Simulation summary

crystal	space group	case	method	lowest optical phonon frequency at Γ (imaginary shown as negative) [cm^-1]
Al$_4$NiCuRh$_6$	I4/mmm	-2.25% biaxial strain in the (100) plane	PBEsol	53.49